First-principles data

| Formula | Symmetry | System | Method | Remark | Result |
|---|---|---|---|---|---|
| α-UNa$_2$O$_4$ (1 0 0) | - | slab thickness = 8.5 Å | PBEsol+U+D3(BJ) | - | ionization potential 5.91 eV |
| La$_2$OSe$_2$ (1 0 0) | Cmc2$_1$, no. 36 | slab thickness = 8.3 Å | r2SCAN+rVV10 | - | conduction band minimum below the vacuum level 2.42 eV |
| Cr$_4$ZnCuS$_8$ | F222, no. 22 | neutral S self-interstitial, 28-atom simulation cell, with respect to the elemental phases | r2SCAN | - | formation enthalpy 2.13 eV |
| Au$_{11}$AgNb$_4$ | Amm2, no. 38 | intermediate pair configuration | r2SCAN | - | D(E) averaged from about 0.4 eV below to about 0.4 eV above E$_F$ 0.517 states/eV per atom; pair interaction energy E$_{int}$ (negative values indicate attraction) -0.007 eV |
| Al$_2$Pt$_7$CaSr$_2$ | R$\bar{3}$m, no. 166 | - | LDA | doubtful: it includes the strain energy of another functional's geometry | heat of formation -0.97 eV atom⁻¹ |
| Cs2RbMnO4 | Imm2 | (100) surface, 12.5 Å film | HSE06 | - | γ$_{surf}$ 0.30 J/m² |
| CuNiCaSi$_2$ | I$\bar{4}$m2, no. 119 | neutral Cu monovacancy, 25-atom supercell | r2SCAN | - | D(E) averaged from about 0.4 eV below to about 0.4 eV above E$_F$ 0.474 states/eV per atom |
| GaZn$_2$ | I4/mmm, no. 139 | substitutional Ge impurity at the Ga site, site fraction 1/9 | optPBE-vdW | doubtful: it includes the strain energy of another functional's geometry | substitution energy 0.49 eV |
| Ni$_2$TbP$_2$ | I4/mmm, no. 139 | - | PBEsol | - | D(E) averaged from about 0.2 eV below to about 0.2 eV above E$_F$ 1.843 states/eV per atom; spin polarization around the Fermi energy -82.82 %; largest atomic spin magnetic moment 5.875 μB |
| Al$_8$Ti | I4/mmm, no. 139 | - | EAM (force field) | - | Voigt–Reuss–Hill shear modulus 42.68 GPa; Hill-averaged Young's modulus 112.1 GPa; C11 164.3 GPa; C12 59.90 GPa; C13 76.46 GPa; C33 144.0 GPa |
| Bi$_4$Rh$_2$Mg (10$\bar{1}$1) | R$\bar{3}$m, no. 166 | slab thickness = 3.9 Å | MACE-MPA-0 (machine-learned potential) | - | γ$_{surf}$ 0.45 J/m² |
| Ga3PAsSb | P3m1 | - | r2SCAN | - | a-axis length 4.069 Å; unit-cell edge length c 19.98 Å |
| RbK2LaBr6 | R3 | neutral La vacancy, 40-atom cell | BLYP | - | total spin magnetic moment of the cell 3 μB; largest atomic spin magnetic moment 0.484 μB |
| Ni8AgCu4Sn3 | Pmmm | Ge substituting for Sn (site 1 of 2), 1 in 6 | HSE06 | - | D(E) averaged from about 0.4 eV below to about 0.4 eV above E$_F$ 0.286 states/eV per atom |
| Sr$_3$As$_2$ | P$\bar{3}$m1, no. 164 | - | TASK | - | hole conductivity effective mass (directional harmonic mean) 0.490 m_e |
| Pt$_3$Rh$_2$ | I4/mmm, no. 139 | neutral Rh monovacancy, Rh-rich limit, 45-atom supercell | PBEsol | - | formation enthalpy 1.14 eV |
| L12 TiAl3 | Pm-3m | Ir substituting for Al, 1 in 24 | rMS-RPBEl | doubtful: it includes the strain energy of another functional's geometry | substitution energy -2.23 eV |
| Ga2Te5 | C2/m | sheet, 2 layers | r2SCAN+D3(BJ) | - | energy of cleavage 0.32 J/m² |
| Cs$_2$PoBr$_6$ | Fm$\bar{3}$m, no. 225 | neutral Po monovacancy, 36-atom supercell | PBEsol | - | total spin magnetic moment of the cell 4 μB; largest atomic spin magnetic moment 0.572 μB |
| Pd$_4$InSb$_3$ (0 1 0) | Imm2, no. 44 | slab thickness = 16.8 Å | r2SCAN+SOC | doubtful: it includes the strain energy of another functional's geometry | γ$_{surf}$ 1.07 J/m² |
| W5MoAl2 | P-4m2 | neutral Mo vacancy, 32-atom cell | BEEF-vdW | - | D(E) averaged from about 0.4 eV below to about 0.4 eV above E$_F$ 0.479 states/eV per atom |
| Hg2Zn3Se4Te | Cm | - | r2SCAN | - | a-axis length 7.289 Å; cell length b 4.208 Å; unit-cell edge length c 17.48 Å |
| LiScPdSn | F-43m | - | PBEsol | - | C44 85.65 GPa; Poisson's ratio (Voigt–Reuss–Hill average) 0.264; v$_L$ (polycrystal) 5.083 km/s; aggregate shear-wave velocity V$_S$ 2.877 km/s; elastic Debye temperature θ$_D$ 372.5 K |
| Cs2PdTe2 | Immm | (100) surface, 8.1 Å film | r2SCAN+rVV10 | - | γ$_{surf}$ 0.57 J/m² |